Calculations on the reaction N-H* + Ru(dmbd)(CO)3 → N-Ru(CO)3(dmbd·H)* (Ru(dmbd)(CO)3 = tricarbonyl(2,3-dimethylbutadiene)ruthenium) on TiN(111) surface with 1 ML of NH at the lattice positions of the next N layer (supercell area of 0.93 nm²) with rev-vdW-DF2//r2SCAN+rVV10 (remark: r2SCAN+rVV10 missed its lab check on barriers; a structure isn't fully relaxed; crowded by its periodic images; the path was followed in a higher electronic state) yield an activation barrier (from the adsorbed state) of 2.12 eV and a transition-state energy (relative to the separated reactants) of 1.57 eV.

With transition-state theory on optB88-vdW//r2SCAN+rVV10, we obtain for the reaction TiBr4 → TiBr3* + Br* at a full inhibitor layer of (dimethylamino)trimethylsilane (bound by SiMe3(NMe2) → SiC5H14N* + ½ H2; 1.9 per nm²), less one molecule per cell, on bare Ru(0001) (1.57 nm² cell, gas at 10 Pa) (remark: not checked against measurements; an unconfirmed saddle; the inhibitors move aside, over an unknown barrier; with estimated vibrations) a log10 of the rate constant of the reaction from the adsorbed state in s⁻¹ (400 °C) of 9.7.

With HSE06-D3(BJ)//r2SCAN+rVV10, we obtain for the reaction O-H* + Hf(NEtMe)4 → O-Hf(NEtMe)3* + HNEtMe (Hf(NEtMe)4 = tetrakis(ethylmethylamido)hafnium) at a full inhibitor layer of bis(dimethylamino)dimethylsilane (bound by SiMe2(NMe2)2 + H* → SiC4H12N* + C2H7N; 1.7 per nm²) on a-HfO$_2$ slab with 6.7 surface OH per nm² (supercell area of 1.19 nm²) (remark: not checked against measurements; a surface atom is drawn up, over an unknown barrier; an unconfirmed saddle; one patch of a glass that a learned potential made) a transition-state energy (relative to the separated reactants) of 0.68 eV and a shift of the transition-state energy by the inhibitor (inhibited less uninhibited surface, each at its best site) of 2.87 eV.

With transition-state theory on rev-vdW-DF2//r2SCAN+rVV10, we obtain for the reaction C4H11O3Si* + H2 → Si(nBu)(OH)3 + H* at a full inhibitor layer of butyltrihydroxysilane (bound by Si(nBu)(OH)3 → SiC4H11O3* + H*; 2.8 per nm²) on SiOCH model surface of methylated a-SiO$_2$ (2.8 Si-CH$_3$/nm², 1.4 OH/nm²) (supercell area 1.45 nm², p$_{gas}$ = 10 Pa) (remark: r2SCAN+rVV10 missed its lab check on layers' densities and losses; one patch of a glass that a learned potential made; the slab may have a lower form) a Arrhenius activation energy of the reaction from the adsorbed state (250 °C) of 2.57 eV, a log10 of the rate constant of the reaction from the adsorbed state in s⁻¹ (250 °C) of -14.8, a log10 of the reverse rate constant in s⁻¹ (250 °C) of 1.5, a Arrhenius activation energy of desorption of the gaseous product (250 °C) of 0.79 eV, a log10 of the rate constant of desorption of the gaseous product in s⁻¹ (250 °C) of 11.0 and a log10 of the reaction probability per collision (250 °C) of -27.1.

With r2SCAN+rVV10, we obtain for the reaction Hf(NMe2)4 → C8H23HfN4* + H* (by C-H scission; Hf(NMe2)4 = tetrakis(dimethylamido)hafnium) at a full inhibitor layer of (3-aminopropyl)triethoxysilane (bound by APTES → SiC7H18NO2* + C2H5O*; 1.3 per nm²) on clean W(110) (supercell area of 1.48 nm²) (remark: not checked against measurements; the reference layer relaxed to a lower form) a transition-state energy (relative to the separated reactants) of 1.00 eV, an activation barrier (from the adsorbed state) of 1.71 eV and a shift of the transition-state energy by the inhibitor (inhibited less uninhibited surface, each at its best site) of 4.62 eV.

With transition-state theory on optB88-vdW//r2SCAN+rVV10, we obtain for the reaction MoH(C5H5)2* + H2 → MoH2(C5H5)* + CpH on β-Si3N4(0001) with 6.0 OH and 6.0 NH per nm², carrying the product of O-H* + MoCp2H2 → O-MoH(C5H5)2* + H2 (supercell area 1.50 nm², p$_{gas}$ = 10 Pa) (remark: not checked against measurements; the slab has a lower form; with estimated vibrations) a log10 of the rate constant of the reaction from the adsorbed state in s⁻¹ (250 °C) of -8.4.

With RPBE//r2SCAN+rVV10, we obtain for the reaction C6H5S* + H2O → PhSH + OH* at a full inhibitor layer of benzenethiol (bound by PhSH → C6H5S* + ½ H2; 5.4 per nm²) on bare Cu(111) (1.48 nm² cell) (remark: r2SCAN+rVV10 missed its lab check on layers' densities and losses; includes a rearrangement of the surface) an activation barrier (from the adsorbed state) of 0.39 eV.